First-principles data

| Formula | Symmetry | Case | Theory | Remark | Result |
|---|---|---|---|---|---|
| ordered LiTa0.5Nb0.5O3 | R3 | (0001) plane strained biaxially by +3% | CHGNet 0.3.0 (machine-learned potential) | - | energy relative to the unstrained structure 9.554 meV atom⁻¹; ⟨σ_∥⟩ (tension positive) 4.302 GPa |
| AlRu2W | Fm-3m | at the lattice parameters of NbRu2Al | PBE | - | average nearest-neighbour interatomic distance 2.677 Å; avg. NN distance at the W site (8 neighbors) 2.677 Å |
| ordered In0.5GaAl0.5O3 | R3 | - | MACE-MPA-0+D3(BJ) (machine-learned potential) | - | elastic tensor component C44 80.30 GPa; Poisson's ratio (Voigt–Reuss–Hill average) 0.299; longitudinal sound velocity v_l (polycrystalline) 7.142 km s⁻¹; aggregate shear-wave velocity V_S 3.821 km s⁻¹; θ_D^el 586.8 K |
| ordered Mg0.5Zn0.5SnO2 | Pmmm | - | PBE | - | V/N 14.0 Å3/atom |
| W2Mo2Se7Te | P3m1 | - | GFN1-xTB (tight binding) | doubtful: it relaxed to a cell whose proportions differ from the given one's by over 8% | V/N 19.3 Å3/atom |
| ordered LaSi0.5Ge0.5 | Pmn2_1 | - | LDA | - | E_f -0.80 eV per atom |
| ordered Hf0.5Ti0.5N | Cm | - | PBEsol | - | E_f -1.94 eV per atom |
| GaMo | P2_13 | - | LDA+SOC | - | DOS within ~0.2 eV of E_F 0.716 states/eV per atom |